Calculated properties

When CaPb₂AsBi (P3m1) is calculated with DFT (PBEsol), the calculated band gap is 0.00 eV.
We ran r2SCAN+rVV10 on PbSc₂B₂O₇ (R32) (remark: doubtful) and found that its hole mass (harmonic mean over directions) is 4.786 m_e.
When Li₂VNbO₆ (Amm2) is calculated with DFT (PBE), the density is 3.134 g/cm³, the mean distance to the nearest neighbour is 1.832 Å, the lattice constant a is 5.482 Å, the lattice constant b is 6.480 Å, the lattice constant c is 7.569 Å and the mean distance from the V site to its 5 nearest neighbours is 1.833 Å.
We ran DFT (PBEsol) on ScPb₂TaO₆ (Amm2) (+0.5% uniaxial strain along [001]) and found that its lattice constant a is 8.076 Å, its lattice constant b is 5.757 Å, its lattice constant c is 5.868 Å, its density is 8.963 g/cm³, its mean distance to the nearest neighbour is 2.040 Å and its shortest distance from Ta to its first shell of neighbours is 1.890 Å.